oxygen vacancy near the interface of silicon (001) with SiO<sub>2</sub>, 0.0 Å into the Si from interface 1, total charge 0, reaction: Si-Si + NH3 → Si-NH2 + H-Si
functional: r²SCAN
remark: one path at one site in one model; the bonds that change differ from those named; may include a change elsewhere in the stack; more than one step, with one saddle converged; not checked against measurements
forward activation energy: 1.97 eV
E<sub>a</sub>,rev: 1.39 eV

threefold-coordinated Ga atom with one dangling bond and three As neighbours, near the interface between Al<sub>2</sub>O<sub>3</sub> and In<sub>0.5</sub>Ga<sub>0.5</sub>As(110), 1.2 Å into the In0.5Ga0.5As from interface 1, the upper (110) face of In0.5Ga0.5As against Al2O3, total charge 0, reaction: Ga-H + H2O → Ga-OH + H2
functional: HISS
remark: one path at one site in one model; not checked against measurements
forward activation energy: 0.89 eV